First-principles data

PET-OMAD-S+D3(BJ) (machine-learned potential) predicts that cubic hafnium(IV) oxide has a relative total energy (Pca21 phase taken as zero) of 39.26 meV/atom.